Crystal & Space group & System & Theory & Remark & Result \\
\hline
BaLaCuSe3 & No. 63 & p-type carriers & r²SCAN + spin-orbit coupling & - & Seebeck coefficient (1e+18 cm⁻³ doping, 300 K) 518 μV K⁻¹; Seebeck coefficient (1e+19 cm⁻³ doping, 300 K) 325 μV K⁻¹; Seebeck coefficient (1e+20 cm⁻³ doping, 300 K) 163 μV K⁻¹; Seebeck coefficient (1e+21 cm⁻³ doping, 300 K) 59 μV K⁻¹ \\
Lu(OH)2Cl & P21/m & holes & r²SCAN + spin-orbit coupling & - & Seebeck coefficient (1e+18 cm⁻³ doping, 300 K) 593 μV K⁻¹; Seebeck coefficient (1e+19 cm⁻³ doping, 300 K) 396 μV K⁻¹; Seebeck coefficient (1e+20 cm⁻³ doping, 300 K) 210 μV K⁻¹; Seebeck coefficient (1e+21 cm⁻³ doping, 300 K) 77 μV K⁻¹ \\
SrCa6O(PO4)4 & No. 166 & electron carriers & HSE06 + spin-orbit coupling & - & Seebeck coefficient (1e+18 cm⁻³ doping, 300 K) -420 μV K⁻¹; Seebeck coefficient (1e+19 cm⁻³ doping, 300 K) -228 μV K⁻¹; Seebeck coefficient (1e+20 cm⁻³ doping, 300 K) -77 μV K⁻¹ \\
SrC2O2N2 & No. 161 & electron carriers & r²SCAN + spin-orbit coupling & - & Seebeck coefficient (1e+18 cm⁻³ doping, 300 K) -718 μV K⁻¹; Seebeck coefficient (1e+19 cm⁻³ doping, 300 K) -519 μV K⁻¹; Seebeck coefficient (1e+20 cm⁻³ doping, 300 K) -321 μV K⁻¹; Seebeck coefficient (1e+21 cm⁻³ doping, 300 K) -124 μV K⁻¹ \\
CsH5P2O6 & No. 15 & p-type carriers & r²SCAN + spin-orbit coupling & The holes are so heavy that they may hop rather than move in bands, which the calculation assumes & Seebeck coefficient (1e+18 cm⁻³ doping, 300 K) 741 μV K⁻¹; Seebeck coefficient (1e+19 cm⁻³ doping, 300 K) 542 μV K⁻¹; Seebeck coefficient (1e+20 cm⁻³ doping, 300 K) 344 μV K⁻¹; Seebeck coefficient (1e+21 cm⁻³ doping, 300 K) 146 μV K⁻¹ \\
Sr3Ag2Sc2O5S2 & No. 139 & p-type carriers & HSE06 + spin-orbit coupling & - & Seebeck coefficient (1e+18 cm⁻³ doping, 300 K) 616 μV K⁻¹; Seebeck coefficient (1e+19 cm⁻³ doping, 300 K) 418 μV K⁻¹; Seebeck coefficient (1e+20 cm⁻³ doping, 300 K) 221 μV K⁻¹; Seebeck coefficient (1e+21 cm⁻³ doping, 300 K) 49 μV K⁻¹ \\
CaZrSi2O7 & C2 & holes & HSE06 + spin-orbit coupling & - & Seebeck coefficient (1e+18 cm⁻³ doping, 300 K) 712 μV K⁻¹; Seebeck coefficient (1e+19 cm⁻³ doping, 300 K) 514 μV K⁻¹; Seebeck coefficient (1e+20 cm⁻³ doping, 300 K) 318 μV K⁻¹; Seebeck coefficient (1e+21 cm⁻³ doping, 300 K) 138 μV K⁻¹ \\
LiOH·H2O & No. 12 & p-type carriers & r²SCAN + spin-orbit coupling & - & Seebeck coefficient (1e+18 cm⁻³ doping, 300 K) 758 μV K⁻¹; Seebeck coefficient (1e+19 cm⁻³ doping, 300 K) 560 μV K⁻¹; Seebeck coefficient (1e+20 cm⁻³ doping, 300 K) 365 μV K⁻¹; Seebeck coefficient (1e+21 cm⁻³ doping, 300 K) 194 μV K⁻¹ \\
LiErGe & No. 189 & electron carriers & HSE & - & Seebeck coefficient (1e+18 cm⁻³ doping, 300 K) -31 μV K⁻¹; Seebeck coefficient (1e+19 cm⁻³ doping, 300 K) -32 μV K⁻¹; Seebeck coefficient (1e+20 cm⁻³ doping, 300 K) -35 μV K⁻¹; Seebeck coefficient (1e+21 cm⁻³ doping, 300 K) -13 μV K⁻¹ \\
ordered CaHf0.5Zr0.5N2 & No. 10 & p-type carriers & r²SCAN + spin-orbit coupling & The undoped crystal's own electrons and holes change the coefficient by 10 μV/K or more up to 10¹⁸ per cm³ at 900 K, and the second set's often at heavier doping and lower temperature too. Those values hang on the gap, and on giving electrons and holes the same relaxation time. r2SCAN usually makes a gap too narrow. HSE06 gives these bands a gap of 1.37 eV & Seebeck coefficient (1e+18 cm⁻³ doping, 300 K) 444 μV K⁻¹; Seebeck coefficient (1e+19 cm⁻³ doping, 300 K) 258 μV K⁻¹; Seebeck coefficient (1e+20 cm⁻³ doping, 300 K) 113 μV K⁻¹; Seebeck coefficient (1e+21 cm⁻³ doping, 300 K) 38 μV K⁻¹ \\
Ag3PSe4 & I-42m & holes & r²SCAN + spin-orbit coupling & The undoped crystal's own electrons and holes change the coefficient by 10 μV/K or more up to 10¹⁸ per cm³ at 600 K and up to 10¹⁹ at 900 K, and the second set's often at heavier doping and lower temperature too. Those values, of which some even have their sign reversed, hang on the gap, and on giving electrons and holes the same relaxation time. r2SCAN usually makes a gap too narrow. HSE06 gives these bands a gap of 1.29 eV & Seebeck coefficient (1e+18 cm⁻³ doping, 300 K) 660 μV K⁻¹; Seebeck coefficient (1e+19 cm⁻³ doping, 300 K) 462 μV K⁻¹; Seebeck coefficient (1e+20 cm⁻³ doping, 300 K) 269 μV K⁻¹; Seebeck coefficient (1e+21 cm⁻³ doping, 300 K) 110 μV K⁻¹ \\
ordered MgTe0.5Se0.5 & No. 8 & electron carriers & HSE06 + spin-orbit coupling & - & Seebeck coefficient (1e+18 cm⁻³ doping, 300 K) -289 μV K⁻¹; Seebeck coefficient (1e+19 cm⁻³ doping, 300 K) -118 μV K⁻¹; Seebeck coefficient (1e+20 cm⁻³ doping, 300 K) -32 μV K⁻¹ \\
YbCd2Sb2 & No. 164 & electron carriers & r²SCAN + spin-orbit coupling & The undoped crystal's own electrons and holes change the coefficient by 10 μV/K or more up to 10²⁰ per cm³ at 300 K, up to 10²⁰ at 600 K and up to 10²¹ at 900 K, and the second set's often at heavier doping and lower temperature too. Those values hang on the overlap, and on giving electrons and holes the same relaxation time. r2SCAN can close a real gap & Seebeck coefficient (1e+18 cm⁻³ doping, 300 K) -46 μV K⁻¹; Seebeck coefficient (1e+19 cm⁻³ doping, 300 K) -46 μV K⁻¹; Seebeck coefficient (1e+20 cm⁻³ doping, 300 K) -45 μV K⁻¹; Seebeck coefficient (1e+21 cm⁻³ doping, 300 K) -32 μV K⁻¹ \\
ZnIn2GeN4 & I-42m & holes & HSE06 + spin-orbit coupling & - & Seebeck coefficient (1e+18 cm⁻³ doping, 300 K) 586 μV K⁻¹; Seebeck coefficient (1e+19 cm⁻³ doping, 300 K) 390 μV K⁻¹; Seebeck coefficient (1e+20 cm⁻³ doping, 300 K) 212 μV K⁻¹; Seebeck coefficient (1e+21 cm⁻³ doping, 300 K) 95 μV K⁻¹ \\
BaAg2Hg2O4 & P4/nbm & holes & r²SCAN + spin-orbit coupling & - & Seebeck coefficient (1e+18 cm⁻³ doping, 300 K) 562 μV K⁻¹; Seebeck coefficient (1e+19 cm⁻³ doping, 300 K) 365 μV K⁻¹; Seebeck coefficient (1e+20 cm⁻³ doping, 300 K) 180 μV K⁻¹; Seebeck coefficient (1e+21 cm⁻³ doping, 300 K) 58 μV K⁻¹ \\
Te2Se & No. 186 & p-type carriers & HSE06 + spin-orbit coupling & - & Seebeck coefficient (1e+18 cm⁻³ doping, 300 K) 589 μV K⁻¹; Seebeck coefficient (1e+19 cm⁻³ doping, 300 K) 394 μV K⁻¹; Seebeck coefficient (1e+20 cm⁻³ doping, 300 K) 221 μV K⁻¹; Seebeck coefficient (1e+21 cm⁻³ doping, 300 K) 78 μV K⁻¹ \\
Pd3S & No. 63 & electron carriers & HSE06 + spin-orbit coupling & - & Seebeck coefficient (1e+18 cm⁻³ doping, 300 K) 3 μV K⁻¹; Seebeck coefficient (1e+19 cm⁻³ doping, 300 K) 3 μV K⁻¹; Seebeck coefficient (1e+20 cm⁻³ doping, 300 K) 1 μV K⁻¹; Seebeck coefficient (1e+21 cm⁻³ doping, 300 K) -12 μV K⁻¹ \\
CaIr2P2 & P3221 & holes & r²SCAN + spin-orbit coupling & The undoped crystal's own electrons and holes change the coefficient by 10 μV/K or more up to 10¹⁸ per cm³ at 300 K, up to 10²⁰ at 600 K and up to 10²⁰ at 900 K, and the second set's often at heavier doping and lower temperature too. Those values, of which some even have their sign reversed, hang on the gap, and on giving electrons and holes the same relaxation time. r2SCAN usually makes a gap too narrow. HSE06 gives these bands a gap of 0.57 eV & Seebeck coefficient (1e+18 cm⁻³ doping, 300 K) 573 μV K⁻¹; Seebeck coefficient (1e+19 cm⁻³ doping, 300 K) 395 μV K⁻¹; Seebeck coefficient (1e+20 cm⁻³ doping, 300 K) 215 μV K⁻¹; Seebeck coefficient (1e+21 cm⁻³ doping, 300 K) 77 μV K⁻¹ \\
Sc2SeS2 & No. 71 & p-type carriers & HSE06 + spin-orbit coupling & - & Seebeck coefficient (1e+18 cm⁻³ doping, 300 K) 402 μV K⁻¹; Seebeck coefficient (1e+19 cm⁻³ doping, 300 K) 221 μV K⁻¹; Seebeck coefficient (1e+20 cm⁻³ doping, 300 K) 126 μV K⁻¹; Seebeck coefficient (1e+21 cm⁻³ doping, 300 K) 54 μV K⁻¹ \\
HgZn2Te3 & No. 9 & electron carriers & r²SCAN + spin-orbit coupling & - & Seebeck coefficient (1e+18 cm⁻³ doping, 300 K) -169 μV K⁻¹; Seebeck coefficient (1e+19 cm⁻³ doping, 300 K) -54 μV K⁻¹ \\
BiMgVO5 & No. 14 & p-type carriers & r²SCAN + spin-orbit coupling & - & Seebeck coefficient (1e+18 cm⁻³ doping, 300 K) 760 μV K⁻¹; Seebeck coefficient (1e+19 cm⁻³ doping, 300 K) 562 μV K⁻¹; Seebeck coefficient (1e+20 cm⁻³ doping, 300 K) 364 μV K⁻¹; Seebeck coefficient (1e+21 cm⁻³ doping, 300 K) 167 μV K⁻¹ \\
KHTeOF4 & No. 4 & p-type carriers & HSE06 + spin-orbit coupling & The holes are so heavy that they may hop rather than move in bands, which the calculation assumes & Seebeck coefficient (1e+18 cm⁻³ doping, 300 K) 802 μV K⁻¹; Seebeck coefficient (1e+19 cm⁻³ doping, 300 K) 604 μV K⁻¹; Seebeck coefficient (1e+20 cm⁻³ doping, 300 K) 405 μV K⁻¹; Seebeck coefficient (1e+21 cm⁻³ doping, 300 K) 204 μV K⁻¹ \\
SbO(AsO4) & P212121 & electrons & r²SCAN + spin-orbit coupling & - & Seebeck coefficient (1e+18 cm⁻³ doping, 300 K) -384 μV K⁻¹; Seebeck coefficient (1e+19 cm⁻³ doping, 300 K) -195 μV K⁻¹; Seebeck coefficient (1e+20 cm⁻³ doping, 300 K) -59 μV K⁻¹ \\
BaTi2O5 & Pnma & holes & r²SCAN + spin-orbit coupling & The holes are so heavy that they may hop rather than move in bands, which the calculation assumes & Seebeck coefficient (1e+18 cm⁻³ doping, 300 K) 772 μV K⁻¹; Seebeck coefficient (1e+19 cm⁻³ doping, 300 K) 573 μV K⁻¹; Seebeck coefficient (1e+20 cm⁻³ doping, 300 K) 375 μV K⁻¹; Seebeck coefficient (1e+21 cm⁻³ doping, 300 K) 174 μV K⁻¹ \\
Y2(SO4)3 & No. 167 & p-type carriers & r²SCAN + spin-orbit coupling & The holes are so heavy that they may hop rather than move in bands, which the calculation assumes & Seebeck coefficient (1e+18 cm⁻³ doping, 300 K) 762 μV K⁻¹; Seebeck coefficient (1e+19 cm⁻³ doping, 300 K) 564 μV K⁻¹; Seebeck coefficient (1e+20 cm⁻³ doping, 300 K) 367 μV K⁻¹; Seebeck coefficient (1e+21 cm⁻³ doping, 300 K) 174 μV K⁻¹ \\
ZrAl3-type Pd3Tl & No. 139 & electron carriers & r²SCAN + spin-orbit coupling & The undoped crystal's own electrons and holes change the coefficient by 10 μV/K or more up to 10²¹ per cm³ at 300 K, up to 10²¹ at 600 K and up to 10²¹ at 900 K, and the second set's often at heavier doping and lower temperature too. Those values, of which some even have their sign reversed, hang on the overlap, and on giving electrons and holes the same relaxation time & Seebeck coefficient (1e+18 cm⁻³ doping, 300 K) 6 μV K⁻¹; Seebeck coefficient (1e+19 cm⁻³ doping, 300 K) 6 μV K⁻¹; Seebeck coefficient (1e+20 cm⁻³ doping, 300 K) 6 μV K⁻¹; Seebeck coefficient (1e+21 cm⁻³ doping, 300 K) 1 μV K⁻¹ \\
Mg2SnO4 & No. 55 & electron carriers & HSE06 + spin-orbit coupling & - & Seebeck coefficient (1e+18 cm⁻³ doping, 300 K) -351 μV K⁻¹; Seebeck coefficient (1e+19 cm⁻³ doping, 300 K) -166 μV K⁻¹; Seebeck coefficient (1e+20 cm⁻³ doping, 300 K) -46 μV K⁻¹ \\
Ag3SiF7 & No. 8 & p-type carriers & r²SCAN + spin-orbit coupling & The undoped crystal's own electrons and holes change the coefficient by 10 μV/K or more up to 10¹⁸ per cm³ at 900 K, and the second set's often at heavier doping and lower temperature too. Those values hang on the gap, and on giving electrons and holes the same relaxation time. r2SCAN usually makes a gap too narrow. HSE06 gives these bands a gap of 2.96 eV; The holes are so heavy that they may hop rather than move in bands, which the calculation assumes & Seebeck coefficient (1e+18 cm⁻³ doping, 300 K) 740 μV K⁻¹; Seebeck coefficient (1e+19 cm⁻³ doping, 300 K) 542 μV K⁻¹; Seebeck coefficient (1e+20 cm⁻³ doping, 300 K) 345 μV K⁻¹; Seebeck coefficient (1e+21 cm⁻³ doping, 300 K) 158 μV K⁻¹ \\
Ge3Te2Se & No. 156 & electron carriers & r²SCAN + spin-orbit coupling & The undoped crystal's own electrons and holes change the coefficient by 10 μV/K or more up to 10¹⁸ per cm³ at 600 K and up to 10¹⁹ at 900 K, and the second set's often at heavier doping and lower temperature too. Those values hang on the gap, and on giving electrons and holes the same relaxation time. r2SCAN usually makes a gap too narrow. HSE06 gives these bands a gap of 0.57 eV & Seebeck coefficient (1e+18 cm⁻³ doping, 300 K) -427 μV K⁻¹; Seebeck coefficient (1e+19 cm⁻³ doping, 300 K) -236 μV K⁻¹; Seebeck coefficient (1e+20 cm⁻³ doping, 300 K) -88 μV K⁻¹; Seebeck coefficient (1e+21 cm⁻³ doping, 300 K) -64 μV K⁻¹ \\
SrLa2Ta2N6 & I4/mmm & holes & r²SCAN + spin-orbit coupling & The undoped crystal's own electrons and holes change the coefficient by 10 μV/K or more up to 10¹⁹ per cm³ at 600 K and up to 10²⁰ at 900 K, and the second set's often at heavier doping and lower temperature too. Those values, of which some even have their sign reversed, hang on the gap, and on giving electrons and holes the same relaxation time. r2SCAN usually makes a gap too narrow. HSE06 gives these bands a gap of 0.85 eV & Seebeck coefficient (1e+18 cm⁻³ doping, 300 K) 524 μV K⁻¹; Seebeck coefficient (1e+19 cm⁻³ doping, 300 K) 331 μV K⁻¹; Seebeck coefficient (1e+20 cm⁻³ doping, 300 K) 140 μV K⁻¹; Seebeck coefficient (1e+21 cm⁻³ doping, 300 K) 39 μV K⁻¹ \\
Sr2LaTaN4 & Pmn21 & holes & HSE06 + spin-orbit coupling & - & Seebeck coefficient (1e+18 cm⁻³ doping, 300 K) 626 μV K⁻¹; Seebeck coefficient (1e+19 cm⁻³ doping, 300 K) 428 μV K⁻¹; Seebeck coefficient (1e+20 cm⁻³ doping, 300 K) 232 μV K⁻¹; Seebeck coefficient (1e+21 cm⁻³ doping, 300 K) 64 μV K⁻¹ \\
KSrNb2O6F & No. 71 & p-type carriers & r²SCAN + spin-orbit coupling & - & Seebeck coefficient (1e+18 cm⁻³ doping, 300 K) 594 μV K⁻¹; Seebeck coefficient (1e+19 cm⁻³ doping, 300 K) 397 μV K⁻¹; Seebeck coefficient (1e+20 cm⁻³ doping, 300 K) 206 μV K⁻¹; Seebeck coefficient (1e+21 cm⁻³ doping, 300 K) 55 μV K⁻¹ \\